First-principles data

r²SCAN run on TaVO₅ [P4/n] finished: distance to the convex hull = 26 meV atom⁻¹, cohesive energy = 6.64 eV per atom, theoretical density = 5.70 g/cm^3, ΔH_f (incl. SOC) = -2.805 eV per atom